{"formula": "SbPO4", "sg": "P21/m", "xc": "r2SCAN", "electronic dielectric permittivity ε_el (r2SCAN meta-GGA)": 3.48}
{"formula": "monoclinic CdSiAsP", "sg": "Cc", "xc": "r2SCAN", "electronic dielectric permittivity ε_el (r2SCAN meta-GGA)": 10.44}
{"formula": "trigonal LuSnSbO6", "sg": "P312", "xc": "r2SCAN", "electronic dielectric permittivity ε_el (r2SCAN meta-GGA)": 3.78}
{"formula": "monoclinic Sr9Ag2Zn4O14", "sg": "C2/m", "xc": "r2SCAN", "electronic dielectric permittivity ε_el (r2SCAN meta-GGA)": 4.01}
{"formula": "orthorhombic AgBiSBr2", "sg": "Cmcm", "xc": "r2SCAN", "electronic dielectric permittivity ε_el (r2SCAN meta-GGA)": 7.72}
{"formula": "monoclinic Cu2MgSiTe3S", "sg": "Cm", "xc": "r2SCAN", "electronic dielectric permittivity ε_el (r2SCAN meta-GGA)": 8.49}
{"formula": "calcium titanate-type MgAl2O4", "expt.": "MgAl2O4 (Fd-3m): electronic permittivity 3 (from n squared)", "xc": "r2SCAN", "electronic dielectric permittivity ε_el (r2SCAN meta-GGA)": 3.09}
{"formula": "monoclinic GaAl3N4", "sg": "Pm", "xc": "r2SCAN", "electronic dielectric permittivity ε_el (r2SCAN meta-GGA)": 4.47}
{"formula": "monoclinic ZnBeGe2N4", "sg": "Pc", "xc": "r2SCAN", "electronic dielectric permittivity ε_el (r2SCAN meta-GGA)": 5.22}
{"formula": "cubic NaPF6", "sg": "Fm-3m", "xc": "r2SCAN", "electronic dielectric permittivity ε_el (r2SCAN meta-GGA)": 1.65}
{"formula": "orthorhombic Ba2InSbS5", "sg": "Pnma", "xc": "r2SCAN", "electronic dielectric permittivity ε_el (r2SCAN meta-GGA)": 5.88}
{"formula": "orthorhombic BaV2O6", "sg": "C222", "xc": "r2SCAN", "electronic dielectric permittivity ε_el (r2SCAN meta-GGA)": 3.60}
{"formula": "beta-TeI", "sg": "C2/m", "expt.": "TeI (α, P-1): electronic permittivity 12", "xc": "r2SCAN", "electronic dielectric permittivity ε_el (r2SCAN meta-GGA)": 11.67}